Task: estimate the optB88-vdW result for a neutral Te-on-Se antisite (site 2 of 2) in KTlTeSe4 in Cm (28-atom cell, from the pure elements) (remark: doubtful: it includes the strain energy of another functional's geometry).
Answer: defect formation energy 0.20 eV

Q: What does PBEsol give for a neutral O-site vacancy (V_O) (4-fold site) in Ca2BiSbO6 in R3, no. 146 (40 atoms per supercell, pure elements as reference)?
A: The defect formation energy is 3.92 eV.

Q: What does HSE06 give for a neutral Cu-site vacancy (V_Cu) in Hf4RhCu in P4/mmm, no. 123 (24 atoms per supercell, pure elements as reference) (remark: doubtful: it includes the strain energy of another functional's geometry)?
A: The defect formation energy is 1.38 eV.

Q: What does PET-OMAD-S (machine-learned potential) give for a neutral As-site vacancy (V_As) in CuIn2AsTe2 in I-4m2, no. 119 (30 atoms per supercell, pure elements as reference)?
A: The defect formation energy is 2.08 eV.

Task: estimate the r2SCAN+D3(BJ)-ATM result for a neutral S-site vacancy (V_S) (site 2 of 4) in ordered In0.125Ga0.875Se0.5S0.5 in Pm, no. 6 (32 atoms per supercell, pure elements as reference).
Answer: defect formation energy 3.54 eV

Task: estimate the r2SCAN result for a neutral Al-on-Ag antisite in Ag3Al4 in R3 (28-atom cell, Al-rich).
Answer: defect formation energy 0.11 eV

Q: What does LDA give for a neutral native Zn interstitial (Zn_i) in MgZn5S5Te in P3m1, no. 156 (48 atoms per supercell, pure elements as reference) (remark: doubtful: it includes the strain energy of another functional's geometry)?
A: The defect formation energy is 1.91 eV.

Task: estimate the PBEsol result for a neutral In-on-Ba antisite in Ba2Pd3In in R-3m (24-atom cell, from the pure elements).
Answer: defect formation energy 0.16 eV

Q: What does PBEsol give for a neutral Ru-site vacancy (V_Ru) in TiRuO3 in R-3, no. 148 (40 atoms per supercell, pure elements as reference)?
A: The defect formation energy is -1.71 eV.

Task: estimate the LDA result for a neutral O-site vacancy (V_O) (site 3 of 4) in zinc germanate (Zn2GeO4) in R-3, no. 148 (42 atoms per supercell, pure elements as reference) (remark: doubtful: it includes the strain energy of another functional's geometry).
Answer: defect formation energy 4.30 eV

Q: What does HSE06 give for a neutral N-site vacancy (V_N) (4-fold site) in ordered Sc0.5Al0.5N in Pmc21, no. 26 (32 atoms per supercell, pure elements as reference) (remark: doubtful: it includes the strain energy of another functional's geometry)?
A: The defect formation energy is 4.32 eV.

Task: estimate the r2SCAN+rVV10 result for a neutral Se-site vacancy (V_Se) (site 3 of 3) in ordered MoS0.5Se1.5 in P3m1, no. 156 (24 atoms per supercell, pure elements as reference) (remark: doubtful: it includes the strain energy of another functional's geometry).
Answer: defect formation energy 3.10 eV

Q: What does PBEsol give for a neutral Te-site vacancy (V_Te) (site 2 of 2) in ordered Ba0.5Sr0.5Te in R3m, no. 160 (28 atoms per supercell, pure elements as reference)?
A: The defect formation energy is 3.92 eV.

Q: What does r2SCAN give for the neutral H interstitial (H_i) in AuSn2Sb in R-3m, no. 166 (28 atoms per supercell, pure elements as reference)?
A: The defect formation energy is 0.82 eV.

Task: estimate the HSE06 result for a neutral Zn-on-Pt antisite in Sc4PtZn2Ga in R-3m (32-atom cell, from the pure elements) (remark: doubtful: it includes the strain energy of another functional's geometry).
Answer: defect formation energy 2.11 eV

Task: estimate the PBEsol result for a neutral In-site vacancy (V_In) (site 1 of 5) in ordered InP0.5As0.5 in Pmm2, no. 25 (32 atoms per supercell, pure elements as reference) (remark: doubtful).
Answer: defect formation energy 3.00 eV

Q: What does r2SCAN give for a neutral Bi-on-Sn antisite (Bi_Sn) (site 1 of 2) in LiSn2BiSe4 in P2/m, no. 10 (32 atoms per supercell, pure elements as reference)?
A: The defect formation energy is 0.54 eV.

Q: What does HSE06 give for a neutral S-site vacancy (V_S) (site 4 of 4) in ordered PtSSe0.75Te0.25 in P3m1, no. 156 (36 atoms per supercell, pure elements as reference) (remark: doubtful: it includes the strain energy of another functional's geometry)?
A: The defect formation energy is 1.79 eV.

Task: estimate the HSE06 result for a neutral Ga vacancy in MoNi9Ga2 in P4/mmm (48-atom cell, from the pure elements) (remark: doubtful: it includes the strain energy of another functional's geometry).
Answer: defect formation energy 3.61 eV

Task: estimate the LDA result for a neutral Ni vacancy in NiGaSn in F-43m (24-atom cell, from the pure elements) (remark: doubtful: it includes the strain energy of another functional's geometry).
Answer: defect formation energy 1.03 eV

Q: What does r2SCAN+rVV10 give for a neutral O vacancy (next to 2 Hf and 2 Zn) in Zn4HfSnO8 in P2/m (28-atom cell, from the pure elements)?
A: The defect formation energy is 5.69 eV.

Task: estimate the SevenNet-0+D3(BJ) (machine-learned potential) result for a neutral Cl-site vacancy (V_Cl) in Cs2RuCl2Br4 in I4/mmm, no. 139 (36 atoms per supercell, pure elements as reference) (remark: doubtful: it relaxed to a cell whose proportions differ from the given one's by over 8%).
Answer: defect formation energy 1.34 eV

Q: What does LDA give for a neutral Al interstitial in MgPtAl in Pnma (24-atom cell, from the pure elements) (remark: doubtful: it includes the strain energy of another functional's geometry)?
A: The defect formation energy is 1.52 eV.

Q: What does r2SCAN give for a neutral native N interstitial (N_i) in ordered Hf0.5Ti2.5VN2 in Pm, no. 6 (36 atoms per supercell, pure elements as reference)?
A: The defect formation energy is -2.76 eV.